Computed values

## tetragonal ZnAg<sub>2</sub>SiTe<sub>4</sub> in I-4
derived from AMSET without the carriers' screening of phonons (r2SCAN's bands fitted to HSE06's, with spin-orbit coupling), and from the phonons' Boltzmann equation (r2SCAN) results
p-type zT_max at 600 K with κ<sub>lat</sub> extrapolated from 300 K: 0.92

## CuZn2AlTe4 in I-42m
derived from AMSET without the carriers' screening of phonons (r2SCAN's bands fitted to HSE06's, with spin-orbit coupling), and from the phonons' Boltzmann equation (r2SCAN) results
p-type zT_max at 600 K with κ<sub>lat</sub> extrapolated from 300 K: 0.179

## monoclinic NaSbI<sub>4</sub> in C2/m
derived from AMSET without the carriers' screening of phonons (r2SCAN's bands fitted to HSE06's, with spin-orbit coupling), and from the phonons' Boltzmann equation (r2SCAN+rVV10) results
p-type zT_max at 600 K with κ<sub>lat</sub> extrapolated from 300 K: 0.218

## monoclinic AsS<sub>2</sub> in P2<sub>1</sub>
derived from AMSET without the carriers' screening of phonons (r2SCAN's bands fitted to HSE06's, with spin-orbit coupling), and from the phonons' Boltzmann equation (r2SCAN+rVV10) results
p-type zT_max at 600 K with κ<sub>lat</sub> extrapolated from 300 K: 0.3